* clean GaAs(110) surface after uptake of 11.8 Cl atoms/nm², 1.35 nm² cell: r2SCAN+rVV10 (remark: a rebuilt layer, which a real surface needn't reach; this method missed its lab check on level shifts) highest occupied level of the slab's upper half (relative to vacuum) -6.96 eV, lowest unoccupied level of the slab's upper half (relative to vacuum) -5.29 eV
* initially clean TiO₂-ended tetragonal SrTiO₃(001) slab in which 9.9 O nm⁻² have each been replaced by 2 F, 1.21 nm² cell: HSE06//r2SCAN+rVV10 (remark: a rebuilt layer, which a real surface needn't reach; the slab may be too thin) highest occupied level of the slab's upper half (relative to vacuum) -8.29 eV, lowest unoccupied level of the slab's upper half (relative to vacuum) -4.26 eV